r2SCAN meta-GGA gives orthorhombic W3Mo3PtAg in Pmmm, No. 47 a near-Fermi-level density of states (DOS, window half-width ≈ 0.2 eV) of 0.622 states/eV per atom, a polycrystalline shear modulus in the Voigt-Reuss-Hill approximation of 111.9 GPa, an E_VRH of 295.5 GPa, an isotropic Poisson ratio (VRH) of 0.321, a longitudinal acoustic velocity (polycrystalline average) of 5.286 km s⁻¹ and a S-wave velocity of the polycrystalline material of 2.715 km s⁻¹.
r2SCAN meta-GGA predicts that B11 TiAg in P4/nmm, No. 129 (biaxially strained by +1.6% in the (110) plane) has a near-Fermi-level density of states (DOS, window half-width ≈ 0.2 eV) of 0.426 states/eV per atom, a mean Fermi velocity ⟨vF⟩ of 3.896 10⁵ m/s, an E_strained − E_unstrained of 2.425 meV atom⁻¹ and a direction-averaged in-plane stress σip (positive for tension) of 1.536 GPa.
DFT (PBEsol) predicts that hexagonal Pd6SiGe2 in P-6, No. 174 has a near-Fermi-level density of states (DOS, window half-width ≈ 0.2 eV) of 0.230 states/eV per atom.
DFT-LDA predicts that orthorhombic W3Cr5 in Cmm2, No. 35 has a near-Fermi-level density of states (DOS, window half-width ≈ 0.2 eV) of 0.734 states/eV per atom.
DFT-LDA predicts that cubic Fe3Zn in Pm-3m, No. 221 (constrained to the Fe3Ag lattice) has a near-Fermi-level density of states (DOS, window half-width ≈ 0.2 eV) of 1.015 states/eV per atom, a mean Fermi velocity ⟨vF⟩ of 2.633 10⁵ m/s, a spin polarization around the Fermi energy of 8.33 %, a polycrystalline shear modulus in the Voigt-Reuss-Hill approximation of 45.19 GPa, an E_VRH of 117.0 GPa and a single-crystal elastic constant C11 of 110.8 GPa.
LAK gives tetragonal RuMo2 in I4/mmm, No. 139 a near-Fermi-level density of states (DOS, window half-width ≈ 0.2 eV) of 0.696 states/eV per atom and a mean Fermi velocity ⟨vF⟩ of 6.586 10⁵ m/s.
vdW-DF-C09 predicts that rhombohedral PbNbCSn in R3m, No. 160 has a near-Fermi-level density of states (DOS, window half-width ≈ 0.2 eV) of 0.522 states/eV per atom and a mean Fermi velocity ⟨vF⟩ of 6.394 10⁵ m/s.
RPBE gives tetragonal MgAlCH in P4/mmm, No. 123 (+1.5% strain applied along the [110] axis) a near-Fermi-level density of states (DOS, window half-width ≈ 0.2 eV) of 0.114 states/eV per atom, an E_strained − E_unstrained of 1.024 meV atom⁻¹ and a uniaxial stress (tension positive) of 2.115 GPa.